DFT results

Crystal; Case; Functional; Remark; Mixing energy relative to isostructural Ti2SSe3 and Ti2STe3 sheets [meV per atom]
ordered TiS0.5Te0.5Se; two-dimensional (2D) nanosheet; LDA; doubtful: the cell and its end members may not have kept one structure; 2.771